Computed values

DFT-HSE06 gives Cu2Ga2TeS3 (C2) (remark: doubtful: it includes the strain energy of another functional's geometry) a mixing enthalpy with respect to I-42d CuGaTe$_2$ and I-42d CuGaS$_2$ of 40.28 meV per atom.